Calculated properties

Calculations on an O atom (bonded to 4 In at 2.08 to 2.34 Å) in am-In2O3 (defect-free, quenched sample 4) with LAK on r2SCAN geometries (remark: such values missed their lab check; a learned potential made the glass) yield a C_Q(¹⁷O) of 2.69 MHz.
With r2SCAN with semicore states, we obtain for an O atom (bonded to 2 In, 1 Ga and 1 Zn at 1.80 to 2.53 Å) in amorphous In-Ga-Zn oxide (In:Ga:Zn = 2:1:1) (defect-free, quenched sample 4) (remark: such values missed their lab check; a learned potential made the glass) a C_Q(¹⁷O) of 4.24 MHz.
Calculations on an O atom (bonded to 1 Ga and 3 Zn; 2.77 Å from the defect) at an O vacancy (charge 0; the missing O was bonded to 1 Ga and 3 Zn; nearest metals Ga at 1.6 Å, Zn at 1.8 Å, Zn at 2.5 Å, Zn at 2.7 Å and Ga at 3.6 Å) in amorphous gallium-zinc oxide (1:1 Ga:Zn) with r2SCAN (remark: such values missed their lab check; a learned potential made the glass) yield a C_Q(¹⁷O) of 1.97 MHz and an asymmetry parameter of the nuclear quadrupole interaction of 0.55.
With r2SCAN, we obtain for an O atom (bonded to 1 In, 1 Ga and 1 Zn; 3.38 Å from the defect) at interstitial H (charge -1; as H on metal; nearest metals In at 1.9 Å, In at 2.1 Å, Ga at 3.1 Å, Zn at 3.3 Å and Zn at 3.5 Å) in reduced-density amorphous InGaZnO4 (ρ = 5.24 g cm⁻³) (remark: such values missed their lab check; a learned potential made the glass; usually not the lowest form at this charge) a C_Q(¹⁷O) of 5.37 MHz and an asymmetry parameter of the nuclear quadrupole interaction of 0.12.
Calculations on an O atom (bonded to 1 In, 1 Ga and 1 Zn; 3.81 Å from the defect) at interstitial H (charge -1; as a hydroxyl; nearest metals Ga at 2.4 Å, In at 2.7 Å, In at 2.8 Å, Ga at 3.1 Å and Zn at 3.4 Å) in amorphous indium gallium zinc oxide with an atomic ratio of In:Ga:Zn = 1:3:2 with LAK on r2SCAN geometries (remark: such values missed their lab check; a learned potential made the glass; metals trap two of the electrons, and in HSE06 such forms are almost never as stable as charge +1) yield a C_Q(¹⁷O) of 4.80 MHz.
With r2SCAN, we obtain for an O atom (bonded to 2 In and 1 Ga; to 2 In and 2 Ga without the defect; 2.51 Å from the defect) at an O vacancy holding one H (charge -1; as H on metal; the missing O was bonded to 2 In and 1 Ga; nearest metals In at 1.7 Å, In at 1.8 Å, In at 2.1 Å, In at 3.0 Å and In at 3.6 Å) in amorphous indium gallium zinc oxide with an atomic ratio of In:Ga:Zn = 4:1:1 (remark: such values missed their lab check; a learned potential made the glass; it may ionize in a larger cell; metals trap two of the electrons, and in HSE06 such forms are almost never as stable as charge +1) a C_Q(¹⁷O) of 4.54 MHz and an asymmetry parameter of the nuclear quadrupole interaction of 0.15.
With r2SCAN, we obtain for an O atom (bonded to 3 Ga; 3.47 Å from the defect) at an O vacancy (charge +2; the missing O was bonded to 3 Ga; nearest metals Ga at 1.7 Å, Ga at 2.1 Å, Ga at 2.2 Å, Ga at 2.4 Å and Ga at 3.2 Å) in amorphous indium-gallium oxide (1:5 In:Ga) (remark: such values missed their lab check; a learned potential made the glass) a C_Q(¹⁷O) of 4.83 MHz and an asymmetry parameter of the nuclear quadrupole interaction of 0.79.
Calculations on an O atom (bonded to 2 In, 1 Ga and 1 Zn at 1.89 to 2.12 Å) in amorphous indium gallium zinc oxide with an atomic ratio of In:Ga:Zn = 5:1:3 (defect-free, quenched sample 3) with LAK on r2SCAN geometries (remark: such values missed their lab check; a learned potential made the glass; the sign means little, as η is near 1) yield a C_Q(¹⁷O) of -2.42 MHz.
Calculations on an O atom (bonded to 2 In and 2 Zn; 1.91 Å from the defect) at an O vacancy (charge +2; the missing O was bonded to 3 In and 1 Zn; nearest metals Zn at 1.7 Å, In at 2.6 Å, In at 2.7 Å, In at 2.8 Å and Zn at 3.2 Å) in amorphous In-Zn oxide (In:Zn = 1:3) with r2SCAN (remark: such values missed their lab check; a learned potential made the glass; includes a lasting rearrangement of the glass) yield a C_Q(¹⁷O) of 3.64 MHz and an asymmetry parameter of the nuclear quadrupole interaction of 0.87.
Calculations on an O atom (bonded to 3 In and 1 Zn at 1.97 to 2.20 Å) in amorphous indium gallium zinc oxide with an atomic ratio of In:Ga:Zn = 10:1:1 (defect-free, quenched sample 2) with HSE06 on r2SCAN geometries (remark: such values missed their lab check; a learned potential made the glass) yield a C_Q(¹⁷O) of 1.44 MHz.
With LAK on r2SCAN geometries, we obtain for an O atom (bonded to 1 In and 2 Zn at 1.86 to 1.97 Å) in amorphous indium gallium zinc oxide with an atomic ratio of In:Ga:Zn = 1:1:4 (defect-free, quenched sample 1) (remark: such values missed their lab check; a learned potential made the glass) a C_Q(¹⁷O) of 4.04 MHz.
With LAK on r2SCAN geometries, we obtain for an O atom (bonded to 1 In, 1 Ga and 1 Zn; 2.51 Å from the defect) at an O vacancy (charge +2; the missing O was bonded to 2 In, 1 Ga and 1 Zn; nearest metals Zn at 1.8 Å, Ga at 2.5 Å, In at 2.6 Å, In at 2.7 Å and Zn at 3.5 Å) in amorphous indium gallium zinc oxide with an atomic ratio of In:Ga:Zn = 4:2:3 (remark: such values missed their lab check; a learned potential made the glass; the structure isn't a minimum in HSE06) a C_Q(¹⁷O) of 4.14 MHz.
With LAK on r2SCAN geometries, we obtain for an O atom (bonded to 1 In, 2 Ga and 1 Zn; 2.96 Å from the defect) at interstitial H (charge +1; as a hydroxyl; nearest metals Zn at 2.3 Å, Zn at 2.3 Å, Zn at 2.5 Å, In at 2.6 Å and In at 2.7 Å) in amorphous In-Ga-Zn oxide (In:Ga:Zn = 3:1:2) (remark: such values missed their lab check; a learned potential made the glass) a C_Q(¹⁷O) of 1.70 MHz.
With r2SCAN with semicore states, we obtain for an O atom (bonded to 2 Ga and 1 Zn at 1.81 to 2.12 Å) in amorphous indium gallium zinc oxide with an atomic ratio of In:Ga:Zn = 1:1:2 (defect-free, quenched sample 4) (remark: such values missed their lab check; a learned potential made the glass) a C_Q(¹⁷O) of -4.71 MHz.
Calculations on an O atom (bonded to 2 In and 2 Ga at 1.84 to 2.41 Å) in amorphous indium-gallium oxide (3:1 In:Ga) (defect-free, quenched sample 4) with r2SCAN (remark: such values missed their lab check; a learned potential made the glass) yield a C_Q(¹⁷O) of -3.35 MHz and an asymmetry parameter of the nuclear quadrupole interaction of 0.74.
Calculations on an O atom (bonded to 2 In and 2 Ga; 3.58 Å from the defect) at an O vacancy holding two H (charge +2; as one H on metal and a hydroxyl; the missing O was bonded to 1 In and 2 Ga; nearest metals Ga at 1.6 Å, Ga at 2.0 Å, In at 2.6 Å, Ga at 3.2 Å and Ga at 3.3 Å) in amorphous indium gallium zinc oxide with an atomic ratio of In:Ga:Zn = 1:4:1 with HSE06 on r2SCAN geometries (remark: such values missed their lab check; a learned potential made the glass) yield a C_Q(¹⁷O) of 1.69 MHz.
Calculations on an O atom (bonded to 2 Ga and 2 Zn; 3.07 Å from the defect) at interstitial H (charge -1; as H on metal; nearest metals Zn at 1.6 Å, Zn at 1.7 Å, Zn at 2.7 Å, Zn at 3.0 Å and Zn at 3.0 Å) in amorphous In-Ga-Zn oxide (In:Ga:Zn = 1:3:6) with r2SCAN (remark: such values missed their lab check; a learned potential made the glass; usually not the lowest form at this charge; the sign means little, as η is near 1) yield a C_Q(¹⁷O) of 2.24 MHz and an asymmetry parameter of the nuclear quadrupole interaction of 0.90.
Calculations on an O atom (bonded to 3 Ga; 2.78 Å from the defect) at interstitial H (charge -1; as a hydroxyl; nearest metals Ga at 2.3 Å, Ga at 2.6 Å, Ga at 2.7 Å, In at 2.8 Å and Ga at 3.1 Å) in amorphous indium-gallium oxide (1:2 In:Ga) with r2SCAN (remark: such values missed their lab check; a learned potential made the glass; metals trap two of the electrons, and in HSE06 such forms are almost never as stable as charge +1; includes a lasting rearrangement of the glass) yield a C_Q(¹⁷O) of 5.12 MHz and an asymmetry parameter of the nuclear quadrupole interaction of 0.26.
Calculations on an O atom (bonded to 4 Zn; 3.76 Å from the defect) at interstitial H (charge -1; as a hydroxyl; nearest metals Zn at 2.4 Å, Zn at 2.4 Å, Zn at 2.6 Å, Zn at 2.6 Å and Zn at 3.3 Å) in amorphous gallium-zinc oxide (1:5 Ga:Zn) with r2SCAN (remark: such values missed their lab check; a learned potential made the glass; it may ionize in a larger cell; metals trap two of the electrons, and in HSE06 such forms are almost never as stable as charge +1; includes a lasting rearrangement of the glass) yield a C_Q(¹⁷O) of -0.55 MHz and an asymmetry parameter of the nuclear quadrupole interaction of 0.84.
Calculations on an O atom (bonded to 4 In and 1 Ga; to 3 In and 1 Ga without the defect; 3.37 Å from the defect) at interstitial H (charge -1; as H on metal; nearest metals Zn at 1.6 Å, In at 2.0 Å, Zn at 3.0 Å, Ga at 3.1 Å and Zn at 3.2 Å) in amorphous indium gallium zinc oxide with an atomic ratio of In:Ga:Zn = 5:1:6 with r2SCAN (remark: such values missed their lab check; a learned potential made the glass; usually not the lowest form at this charge) yield a C_Q(¹⁷O) of 3.10 MHz and an asymmetry parameter of the nuclear quadrupole interaction of 0.66.
Calculations on an O atom (bonded to 1 In and 3 Zn at 1.91 to 2.22 Å) in amorphous indium-zinc oxide (2:1 In:Zn) (defect-free, quenched sample 1) with HSE06 on r2SCAN geometries (remark: such values missed their lab check; a learned potential made the glass) yield a C_Q(¹⁷O) of 2.97 MHz.
Calculations on an O atom (bonded to 3 Ga at 1.86 to 2.00 Å) in amorphous gallium-zinc oxide (5:1 Ga:Zn) (defect-free, quenched sample 2) with HSE06 on r2SCAN geometries (remark: such values missed their lab check; a learned potential made the glass) yield a C_Q(¹⁷O) of 4.23 MHz.
With LAK on r2SCAN geometries, we obtain for an O atom (neighbours Ga at 1.78 Å (which has 4 O), Ga at 1.82 Å (4 O); 2.53 Å from the defect) at interstitial H (charge -1; as H on metal; nearest metals Ga at 1.6 Å, Ga at 2.2 Å, Ga at 2.5 Å, Ga at 2.6 Å and Ga at 3.2 Å) in amorphous Ga2O3 (remark: such values missed their lab check; a learned potential made the glass; usually not the lowest form at this charge; includes a lasting rearrangement of the glass; the sign means little, as η is near 1) a C_Q(¹⁷O) of -4.53 MHz and an asymmetry parameter of the nuclear quadrupole interaction of 0.86.
With r2SCAN, we obtain for an O atom (bonded to 3 In and 1 Zn; to 2 In and 2 Zn without the defect; 2.89 Å from the defect) at an O vacancy holding two H (charge +2; as one H on metal and a hydroxyl; the missing O was bonded to 4 In and 1 Zn; nearest metals Zn at 2.0 Å, In at 2.3 Å, In at 2.6 Å, In at 2.7 Å and In at 2.8 Å) in amorphous indium-zinc oxide (5:1 In:Zn) (remark: such values missed their lab check; a learned potential made the glass) a C_Q(¹⁷O) of -2.48 MHz and an asymmetry parameter of the nuclear quadrupole interaction of 0.19.